First-principles data

r2SCAN gives MgGeP2 (space group I-42d) (uniaxial [001] strain of +2.4%, laterally clamped) a wavenumber of the lowest-lying optical phonon at the Brillouin zone centre (negative if imaginary) of 117.2 cm^-1, a direction-averaged optical dielectric constant of 8.486 and a polarization-averaged long-wavelength refractive index of 2.913.
r2SCAN+rVV10 gives Ti5S2Se6Te2 (space group P3m1) (biaxially strained by +1% in the (0001) plane) a wavenumber of the lowest-lying optical phonon at the Brillouin zone centre (negative if imaginary) of 15.77 cm^-1.
r2SCAN gives Zr4AuCu (space group Cmmm) a formation enthalpy of -0.29 eV per atom.
HSE06 predicts that platinum germanide (Pt3Ge) (space group I4/mcm) has a formation enthalpy of -0.46 eV per atom.
r2SCAN+D4 predicts that copper zinc oxide (Cu2ZnO4) (space group I41/amd) has a formation enthalpy of -0.92 eV per atom.
r2SCAN+D3(BJ) predicts that MgNb2O6 (space group P21/c) (remark: doubtful: it includes the strain energy of another functional's geometry) has a structural energy difference relative to the Pbcn form of 86.12 meV per atom.
LDA gives Si5C (space group P3m1) (at 4 GPa) a density of states within about 0.2 eV of the Fermi energy of 0.156 states/eV per atom.
MACE-MPA-0 (machine-learned potential) predicts that lithium cadmium iodide (Li2CdI4) (space group Cmmm) has a K_0 of 16 GPa.
rVV10 gives Sn2STe (space group R-3m) (2 GPa) a wavenumber of the lowest-lying optical phonon at the Brillouin zone centre (negative if imaginary) of -29.16 cm^-1.
r2SCAN gives Ge5C (space group P21) a V/N of 17.4 Å³ per atom.
PET-OMat-S (machine-learned potential) predicts that Co4Ti3Fe intermetallic (space group Im-3m) has a V/N of 12.8 Å³ per atom.
r2SCAN gives MoMgSrRaO6 (space group F-43m) (at the lattice parameters of BaSrMgMoO6) (remark: without LO-TO splitting) a highest Γ-point phonon frequency of 808 cm^-1.
AM05 gives Ir2Rh2Cu (space group Cm) a density of states within about 0.2 eV of the Fermi energy of 1.003 states/eV per atom.
PBEsol gives strontium platinum oxide (SrPtO3) (space group P63mc) a V/N of 14.3 Å³ per atom.
r2SCAN+D3(BJ) gives Hg3ZnS2Te2 (space group Pmm2) (-1.2% biaxial strain in the (001) plane) a V/N of 28.0 Å³ per atom.
r2SCAN gives barium tin oxide (Ba2Sn3O8) (space group C2/m) (biaxially strained by +1.5% in the (001) plane, cell otherwise fixed) a wavenumber of the lowest-lying optical phonon at the Brillouin zone centre (negative if imaginary) of 95.09 cm^-1.
LDA gives Ti2HfGeC4 (space group P3m1) (remark: doubtful: it includes the strain energy of another functional's geometry) a formation enthalpy of 0.01 eV per atom.
PBEsol predicts that Al5AsSb4 (space group Imm2) has a directional harmonic mean hole mass ⟨1/m_h*⟩⁻¹ of 0.307 m_0, a G_H of 30.61 GPa, a VRH-averaged elastic modulus E of 77.79 GPa, an isotropic Poisson ratio (VRH) of 0.271 and a Vickers hardness (empirical model) of 4.622 GPa.
PBEsol predicts that ZnMgCd4Se5Te (space group Cm) (remark: doubtful) has a direction-averaged optical dielectric constant of 7.330 and a polarization-averaged long-wavelength refractive index of 2.707.
PBEsol gives Li2GeSTe2 (space group P3m1) a density of states within about 0.2 eV of the Fermi energy of 0.410 states/eV per atom, a c11 of 54.83 GPa, a c12 of 53.57 GPa, a c13 of 20.92 GPa, a c33 of 67.54 GPa and a c44 of 24.05 GPa.
HSEsol predicts that MoPt2-type VPt2 (space group Immm) (-2.25% biaxial strain in the (010) plane, other dimensions held) has a density of states within about 0.2 eV of the Fermi energy of 0.436 states/eV per atom, an avg. Fermi velocity v_F of 7.207 10⁵ m/s, a strain energy per atom of 30.62 meV per atom and an average in-plane stress (σ_xx + σ_yy)/2 (tensile > 0) of -16.86 GPa.
HSE06 gives MgY2Au (space group P4/mmm) a calculated E_gap of 0.00 eV.
Experiment gives CsBr (Pm-3m) a band gap of 7.3 eV. DD-r2SCANH gives rocksalt CsBr a calculated min. direct gap of 7.309 eV.
HISS predicts that magnesium vanadium oxide (MgVO3) (space group Cmcm) (uniaxial [001] strain of -3%, laterally clamped) has a highest spin moment of any atom of 0.777 μB, a strain energy per atom of 10.66 meV per atom and a longitudinal stress in uniaxial tension (+) or compression (−) of -8.461 GPa.